Calculated properties

| formula | symmetry | system | functional | remark | impurity–vacancy binding energy (positive if attractive) [eV] |
|---|---|---|---|---|---|
| Ti2CN | I41/amd | Mg migration by the vacancy mechanism, an ordered alloy, on Ti's site, paired with a vacancy of Ti | optB86b-vdW on r²SCAN geometries | not checked against measurements | -0.06 |
| Nb2N (diniobium nitride) | P-31m | vacancy-mediated vanadium diffusion, substitutional on the Nb site, paired with V_Nb | RPBE on r²SCAN geometries | not checked against measurements | 0.13 |
| Ni3Si (trinickel silicide) | Pm-3m | vacancy-mediated In diffusion, starting from In_Ni + V_Ni, lowest-energy pair with In moved to the Si site | optB86b-vdW on r²SCAN geometries | not checked against measurements; the host rearranges differently round the pair and the lone vacancy | 0.56 |
| AlMo3 | Pm-3n | vacancy-mediated Ga diffusion, starting from Ga_Mo + V_Mo, lowest-energy pair with Ga moved to the Al site | optB86b-vdW on r²SCAN geometries | not checked against measurements; the host rearranges differently round the pair and the lone vacancy | 1.10 |
| TiSi (titanium monosilicide) | Pnma | vacancy-mediated K diffusion, Si-site substitution plus Si vacancy, b < c < a cell convention | r2SCAN meta-GGA | not checked against measurements; the host rearranges differently round the pair and the lone vacancy; in the lowest pair an atom of Ti has filled the Si vacancy and left its own site empty | 1.62 |
| Ti3SiC2 (titanium silicon carbide) | P6_3/mmc | vacancy-mediated Cr diffusion, substitutional on the Si site, paired with V_Si | r2SCAN meta-GGA | not checked against measurements | -0.04 |
| Al3Ru2 | I4/mmm | vacancy-mediated Re diffusion, substitutional on the Al site, paired with V_Al | RPBE on r²SCAN geometries | not checked against measurements | 0.38 |
| AlIr | Pm-3m | vacancy-mediated Cr diffusion, substitutional on the Ir site, paired with V_Ir | PBEsol on r²SCAN geometries | not checked against measurements | -0.29 |
| MoC (molybdenum monocarbide) | P-6m2 | vacancy-mediated Ga diffusion, substitutional on the Mo site, paired with V_Mo | r2SCAN meta-GGA | not checked against measurements; the host rearranges differently round the pair and the lone vacancy | 0.74 |
| Ta2C (tantalum hemicarbide) | P-3m1 | vacancy-mediated Au diffusion, substitutional on the Ta site, paired with V_Ta | r2SCAN meta-GGA | not checked against measurements | 1.11 |
| Ti2AlN | P63/mmc | Mn migration by the vacancy mechanism, on Al's site, paired with a vacancy of Al | RPBE on r²SCAN geometries | not checked against measurements | -0.04 |
| Mo2C | Pbcn | Os migration by the vacancy mechanism, on Mo's site, paired with a vacancy of Mo, axes a < c < b | r2SCAN meta-GGA | not checked against measurements | 0.37 |
| TiAl3 | I4/mmm | Cd migration by the vacancy mechanism, on Al's site, paired with a vacancy of Al | RPBE on r²SCAN geometries | not checked against measurements; the host rearranges differently round the pair and the lone vacancy; in the lowest pair an atom of Ti has filled the Al vacancy and left its own site empty | 0.19 |
| ZrN | Fm-3m | K migration by the vacancy mechanism, on Zr's site, paired with a vacancy of Zr | optB86b-vdW on r²SCAN geometries | not checked against measurements | 0.03 |
| IrO2 (iridium oxide) | P4_2/mnm | vacancy-mediated Sb diffusion, substitutional on the Ir site, paired with V_Ir | r2SCAN meta-GGA | not checked against measurements; a structure wasn't relaxed in its final electronic state | 0.32 |
| Pd2Si (palladium silicide) | P-62m | vacancy-mediated Ca diffusion, substitutional on the Pd site, paired with V_Pd | PBEsol on r²SCAN geometries | not checked against measurements; the host rearranges differently round the pair and the lone vacancy | 0.11 |